Simulation summary

clean ruthenium (0001) surface, reaction [C5H6O2]H* + Ti(NMe2)4 → [C5H6O2]Ti(NMe2)3* + HNMe2 (Ti(NMe2)4 = tetrakis(dimethylamido)titanium) at a full inhibitor layer of acetylacetone (enol) (bound by Hacac → C5H7O2* + ½ H2; 2.5 per nm²), less one molecule per cell,, cell footprint 1.57 nm² by r2SCAN+rVV10 -> atoms-in-molecules (AIM) charge of the reacting O atom at the transition state -1.21 e, atoms-in-molecules (AIM) charge of the reacting H atom at the transition state 0.41 e, atoms-in-molecules (AIM) charge of the reacting Ti atom at the transition state 2.07 e, atoms-in-molecules (AIM) charge of the reacting N atom at the transition state -1.15 e